First-principles data

Within rev-vdW-DF2, ZnBi2Te4 (space group R-3m) is found to have a mass density of 7.491 g/cm^3, a ⟨d_NN⟩ of 3.002 Å, a lattice parameter along the a axis of 4.329 Å, a unit cell dimension c of 40.72 Å and a mean distance between the zinc site and the 6 closest atoms of 2.922 Å.